Computed values

With r²SCAN+rVV10, we obtain for monoclinic CuIrTe4 (C2/m) a formation energy per atom of -0.17 eV/atom.
With r2SCAN meta-GGA, we obtain for Rb3Tl(SeO4)2 (P-3m1) a formation energy per atom of -1.37 eV/atom.